Calculations on TiAl7 (Fm-3m) with PET-OMat-S (machine-learned potential) (remark: without LO-TO splitting) yield a top zone-centre optical mode of 323 1/cm.

With PBEsol, we obtain for LaRuSnSi (P2$_{1}$/m, No. 11) (remark: without LO-TO splitting) a top zone-centre optical mode of 403 1/cm.

With SevenNet-l3i5 (machine-learned potential), we obtain for Sn3CuPd2 (R-3c) (remark: without LO-TO splitting) a top zone-centre optical mode of 206 1/cm.

With PET-OMat-S (machine-learned potential), we obtain for Cu3AsSe4 (Pm) (remark: without LO-TO splitting) a top zone-centre optical mode of 212 1/cm.

Calculations on Ru$_{2}$CoPt$_{4}$Cu (P4/mmm, No. 123) with r2SCAN (remark: doubtful; without LO-TO splitting) yield a top zone-centre optical mode of 228 1/cm.

Calculations on Np (P4/nmm, No. 129) with SOGGA11 (remark: without LO-TO splitting) yield a top zone-centre optical mode of 191 1/cm.

With MACE-MPA-0 (machine-learned potential), we obtain for KNaZn3O4 (Cm) (remark: without LO-TO splitting) a top zone-centre optical mode of 575 1/cm.

With PET-OMat-S (machine-learned potential), we obtain for Ti$_{2}$Mn$_{2}$Pd$_{2}$AlGe (P$\bar{4}$m2, No. 115) (remark: without LO-TO splitting) a top zone-centre optical mode of 333 1/cm.